Computed values

Q: What does GGA-PBEsol give for V_{Zn}× in tetragonal Ti₄ZnGe₇ [I-4m2] (48-atom simulation cell)?
A: The electronic density of states near the Fermi level (within about 0.4 eV) is 0.449 states/eV per atom.

Q: What does vdW-DF-cx give for orthorhombic ordered Hf₀.₅Zr₁.₅CN [Pmm2]?
A: The electronic density of states near the Fermi level (within about 0.4 eV) is 0.238 states/eV per atom.

Q: What does HSE06+D3 give for a sheet of monoclinic BiSb₂GaTe₆ [Cm] (2-layer slab)?
A: The calculated direct gap E_g,dir is 0.816 eV.

Task: estimate the GGA-PBEsol result for orthorhombic CrFe₂Rh₃ [Cmmm] (remark: doubtful).
Answer: mean atomic volume 12.5 A^3/atom

Task: estimate the r²SCAN result for V_{Mg}× (site 3 of 3) in orthorhombic Mg₃PdCu [Cmcm] (supercell size: 30 atoms, reference: pure elements).
Answer: defect formation energy 1.61 eV

Task: estimate the LAK result for Si2N2O [Cmc21].
Answer: enthalpy of formation -1.85 eV/atom
Experiment gives Si2N2O (Cmc21) a formation enthalpy of -887.5 kJ/mol (sinoite, 298.15 K).

Task: estimate the MACE-MPA-0 (machine-learned potential) result for Ge_{Al} (next to 6 Al, 3 Co, 4 Rh and 1 Ru) in monoclinic RuRh₂Co₂Al₅ [Cm] (site fraction 1/15).
Answer: ΔE_sub 1.07 eV

Q: What does r²SCAN give for Mn_{Cr} in monoclinic Sc₂CrC₂ [C2/m] (site fraction 1/6)?
A: The electronic density of states near the Fermi level (within about 0.4 eV) is 0.561 states/eV per atom.

Task: estimate the OFR2 result for Ca3La5Se8 [R-3m].
Answer: electronic density of states near the Fermi level (within about 0.4 eV) 0.496 states/eV per atom

Q: What does GGA-PBEsol give for tetragonal UCoP₂(100) [P4/nmm] (7.3 Å thick layer)?
A: The electronic density of states near the Fermi level (within about 0.2 eV) is 1.683 states/eV per atom, the spin polarization near E_F is 52.12 % and the largest single-site spin moment (m_max) is 1.270 μB.

Q: What does revTPSS give for a sheet of monoclinic PoHgSe₂ [C2/m] (1L)?
A: The VBM depth below vacuum is 5.42 eV.

Task: estimate the PBEsol+DMFT result for tetragonal MgTi₂CrIr₂Al₂ [P-4m2].
Answer: largest local d moment surviving at long times in the paramagnet 1.575 μB and largest instantaneous d-shell moment m_inst 2.390 μB

Task: estimate the optB88-vdW result for Rh substituting for Nb in NbO [Pm-3m] (8.33% Rh).
Answer: electronic density of states near the Fermi level (within about 0.4 eV) 0.451 states/eV per atom, spin polarization near E_F -3.61 %, net magnetic moment of the simulation cell (spin only) 0.967 μB and largest single-site spin moment (m_max) 0.747 μB

Q: What does GGA-PBEsol give for tetragonal Sc₂PdSi₂ [P4/mbm] (remark: without LO-TO splitting)?
A: The ω_max(Γ) is 415 cm⁻¹.

Q: What does GGA-PBEsol give for Vac_{V}× (site 3 of 7) in orthorhombic V₁₅Co [Cmmm] (32-atom simulation cell)?
A: The electronic density of states near the Fermi level (within about 0.4 eV) is 1.366 states/eV per atom.

Q: What does GGA-PBEsol give for monoclinic Cu₂In₂Sb(100) [C2/m] (17.2 Å thick layer)?
A: The surface energy is 0.56 J/m^2.

Task: estimate the BEEF-vdW result for hexagonal Mg₃La₃PdIn₂(10-10) [P-62m] (6.6 Å thick layer).
Answer: work function 2.96 eV

Task: estimate the HISS result for orthorhombic Cs₃AgF₄(100) [Immm] (4.0 Å thick layer).
Answer: VBM depth below vacuum 4.97 eV

Q: What does WC give for the (001) surface of TiO2 [Pnma] (13.6 Å film) (remark: doubtful: it includes the strain energy of another functional's geometry)?
A: The surface energy is 0.81 J/m^2.
When TiO2 (rutile, P42/mnm) is measured, the mean surface energy is 2.2 J/m² (anhydrous surface).

Task: estimate the optPBE-vdW result for O_{N} (site 1 of 2) in tetragonal Ti₈CN₃ [P-4m2] (site fraction 1/6).
Answer: electronic density of states near the Fermi level (within about 0.4 eV) 0.546 states/eV per atom

Q: What does r²SCAN give for orthorhombic Ge₅Si₂C [Cmm2]?
A: The electronic density of states near the Fermi level (within about 0.4 eV) is 0.081 states/eV per atom.

Q: What does optB88-vdW give for Bi_{Si} in monoclinic Hf₂IrSi₂ [C2/m] (site fraction 1/12)?
A: The electronic density of states near the Fermi level (within about 0.4 eV) is 0.369 states/eV per atom.

Q: What does GGA-PBEsol give for tetragonal MnCo₅ [P4/mmm] (remark: doubtful)?
A: The mean atomic volume is 10.3 A^3/atom.

Q: What does HSE give for MgLaPt [P4/nmm]?
A: The electronic density of states near the Fermi level (within about 0.2 eV) is 0.517 states/eV per atom.

Task: estimate the SCAN result for V substituting for Hf in Ba3Hf2O7 [I4/mmm] (1 in 4).
Answer: largest single-site spin moment (m_max) 0.976 μB

Q: What does r2SCAN+D3(BJ) give for Br_{I} (5-fold site) in orthorhombic caesium calcium iodide [Cmcm] (site fraction 1/18) (remark: doubtful: it includes the strain energy of another functional's geometry)?
A: The ΔE_sub is -0.49 eV.

Task: estimate the GGA-PBEsol result for monoclinic Ba₇Sb₄O(001) [C2/m] (9.7 Å thick layer).
Answer: VBM depth below vacuum 2.76 eV

Task: estimate the r²SCAN result for Ti substituting for Nb (site 3 of 3) in TaNb3P4 [Cm] (16.7% Ti).
Answer: calculated E_gap (HOMO-LUMO) 0.000 eV

Q: What does MACE-MPA-0 (machine-learned potential) give for orthorhombic MgNiIn(100) [Pnma] (4.3 Å thick layer)?
A: The surface energy is 0.86 J/m^2.

Task: estimate the rMS-RPBEl result for triclinic Y₂Sc₄As₃Te₃ [P-1].
Answer: calculated band-gap energy 0.00 eV

Task: estimate the DFT-LDA result for tetragonal ruthenia(100) [P4₂/mnm] (4.5 Å thick layer).
Answer: work function 5.75 eV
As measured, RuO2 (P42/mnm) has a work function of 4.95 eV (uniformly oxidised above 600 C).

Task: estimate the SG4 result for trigonal Cu₆HfZr₂As₆ [P-31m] (remark: doubtful: it includes the strain energy of another functional's geometry).
Answer: enthalpy of formation -0.48 eV/atom